- oxygen-vacancy–nitrogen complex near the interface of m-HfO₂(001) grown on a-SiO₂, located in the monoclinic-phase HfO₂, 1.5 Å off interface #1: r2SCAN (remark: one site in one model; the same calculation in HSE06 missed its lab check) (+2/0) charge transition level above the VBM of monoclinic HfO₂ 1.18 eV, (0/-1) charge transition level above the VBM of monoclinic HfO₂ 1.45 eV